Computed values

Formula	Symmetry	measured	Method	Result
beta-NOTa	-	band gap 2.5 eV (approximate value)	DD-RSH-CAM	calculated widest gap in the density of states around EF 3.471 eV; calculated energy gap between occupied and unoccupied states 3.471 eV
Co2Ge2ScZn	P-3m1, No. 164	-	DFT-PBEsol	DOS within ~0.2 eV of EF 0.598 states/eV per atom; Voigt–Reuss–Hill shear modulus 59.61 GPa; Young's modulus (Voigt–Reuss–Hill average) 155.7 GPa; second-order elastic constant C11 271.8 GPa; second-order elastic constant C12 112.5 GPa; second-order elastic constant C13 75.33 GPa